Task: estimate the r²SCAN with HSE06 band edges result for In vacancy in Mg2InSbN4 (space group Pmn21).
Answer: transition level above valence band (+3/+2) 0.29 eV, transition level below conduction band (+3/+2) 1.95 eV, transition level above valence band (+2/+1) 0.78 eV and transition level below conduction band (+2/+1) 1.46 eV

Q: What does r2SCAN give for a random alloy of Ta5Si1.5Ge1.5 (space group I4/mcm, No. 140)?
A: The formation energy is -0.5 eV per atom.

Task: estimate the r2SCAN result for a random alloy of Ti0.5Sc0.5Au4 (space group I4/m, No. 87).
Answer: mixing energy -6.1 meV/atom, interaction parameter -0.122 eV per shared site, net spin moment 0.00 μB/atom, density 16.02 g/cm³ and volume above Vegard's law -0.3 %

Q: What does r2SCAN give for the (10-11) surface of Ba3Mn2WO9 (space group P-3m1) (ending in MnO2 over BaO)?
A: The work function is 4.2 eV.

Task: estimate the r2SCAN result for the (001) surface of HoPdGa (space group Pnma) (ending in Ho over Pd).
Answer: surface energy 1.6 J/m²

Q: What does HSE06 give for Na_Zn in NaPZn (space group P4/nmm, No. 129)?
A: The transition level above valence band (0/-1) is 0.04 eV and the transition level below conduction band (0/-1) is 1.73 eV.

Q: What does r2SCAN give for the FeNb3S6 (10-11) surface (space group P6_322, No. 182) (S termination above Nb, S, S, Nb, S, S, Nb, S and Fe)?
A: The work function is 4.6 eV.

Q: What does r2SCAN give for the (111) surface of In4GeS4 (space group Pa-3) (ending in half a plane of S over 3 S)?
A: The surface energy is 0.6 J/m².

Task: estimate the r2SCAN result for the (010) surface of Mn4Al11 (space group P-1) (ending in half a plane of Al over Al and Mn).
Answer: moment within spheres of topmost atoms (Mn) 3.46 μB

Q: What does r2SCAN give for Pd_i migration in GaN (q=0)?
A: The migration barrier (within the (0 0 1) plane) is 0.64 eV and the upper bound on the migration barrier (in all three dimensions) is 1.46 eV.

Q: What does r²SCAN+rVV10 with HSE06 band edges give for N vacancy in C11H10Cu2I2N2S (space group P-1) (site 2i at 0.13 0.42 0.38) (remark: further charges may be stable)?
A: The unpaired electrons (charge 0) is 1 and the unpaired electrons (charge -1) is 0.00.

Q: What does r²SCAN+rVV10 with HSE06 band edges give for S vacancy in Bi2Se2S (space group Pnma) (in the growth that favours it most)?
A: The formation energy with Fermi level in mid gap is 0.27 eV.

Task: estimate the r2SCAN result for Ta3NbC4 (space group Cmmm).
Answer: formation energy -0.7 eV per atom

Task: estimate the r²SCAN with HSE06 band edges result for Zr_Y in BiO3Y (space group R3c, No. 161) (in the growth that favours it most) (remark: further charges may be stable).
Answer: formation energy with Fermi level in mid gap 0.18 eV

Q: What does HSE06 give for Si on Hf's site next to W on Hf's site in monoclinic HfO2 (space group P21/c)?
A: The transition level above valence band (+3/+2) is 0.22 eV, the transition level below conduction band (+3/+2) is 5.47 eV, the transition level above valence band (+2/+1) is 3.16 eV, the transition level below conduction band (+2/+1) is 2.53 eV, the transition level above valence band (+1/0) is 3.85 eV and the transition level below conduction band (+1/0) is 1.84 eV.

Q: What does r²SCAN with HSE06 band edges give for a vanadium-on-Zn substitution in kesterite-type Ag2GeS4Zn?
A: The zero phonon line (hole capture at charge 0) is 1.49 eV, the relaxation energy (hole capture at charge 0) is 0.30 eV, the mean phonon energy (hole capture at charge 0) is 29 meV, the lower bound on the Huang Rhys factor (hole capture at charge 0) is 10.1, the classical barrier to nonradiative capture (hole capture at charge 0) is 1.22 eV and the emission peak if radiative (hole capture at charge 0) is 1.20 eV.